Be2SnGeP4 [No. 82]; r2SCANh; optical permittivity ε_opt: 9.20; minimum optical phonon frequency at q = 0: 124 cm-1; maximum phonon frequency ω_max at Γ (with NAC): 615 cm-1
DyTiSbO6 [No. 149]; the Bethe-Salpeter equation for an X-ray absorption spectrum (on r2SCAN's bands); O K-edge XANES first-peak cross section (BSE): 0.82 Mb
Hf2CoCuGe2 [No. 11]; r2SCAN meta-GGA; formation energy: -0.6 eV/atom
CuMgP2O7 [No. 2]; Boltzmann equation in the hybrid HSE06 (remark: without scattering by spins); κph anisotropy ratio (max/min, 300 K, HSE06-BTE): 2.12; lattice thermal conductivity along the least conductive direction at 300 K (BTE, HSE06): 2.63 W/m·K; κl,avg (HSE06, T = 300 K): 4.22 W/m·K
Ti3PbC2 [P63/mmc], (0001) surface; r2SCAN meta-GGA; surface formation energy: 1.3 J/m2
aluminate sodalite Sr4Al6O12Se; r2SCAN meta-GGA; bulk modulus B0: 88 GPa
rock-salt ScBi; DFT (PBEsol); density: 8.05 g/cm^3; DOS at the Fermi level: 0.20 per eV per atom
CrRu3 [No. 194]; r2SCAN meta-GGA; shear modulus: 147 GPa; Young's modulus: 368 GPa
(11-22) CuSb surface [No. 194]; r2SCAN+rVV10; surface formation energy: 0.8 J/m2
Sc4Mg3Fe [Im-3m]; r2SCAN meta-GGA; formation energy: 0.1 eV/atom
In3AlP4 [No. 121], temperature: 300; r2SCAN meta-GGA; maximum directional lattice thermal conductivity at 300 K from the Boltzmann transport equation with r2SCAN: 35.67 W/m·K; direction-averaged phonon thermal conductivity of the isotopically pure crystal at 300 K from the Boltzmann transport equation with r2SCAN: 35.23 W/m·K; 4-phonon to total scattering rate ratio for heat-carrying modes (phonon BTE, r2SCAN, 300 K): 15.5 %; phonon MFP at 50% of cumulative κL at 300 K from the Boltzmann transport equation with r2SCAN: 575.3 nm; lattice thermal conductivity along the a axis at 300 K from the Boltzmann transport equation with r2SCAN: 35.67 W/m·K; component of the lattice thermal conductivity tensor along b at 300 K (DFT-r2SCAN, BTE): 35.67 W/m·K
Cd2SeS [No. 156]; PBEsol, with the gap widened to HSE06's; optical dielectric constant ε∞ with the gap opened to match HSE06: 5.9; static dielectric constant with the band gap corrected to the HSE06 value: 9.7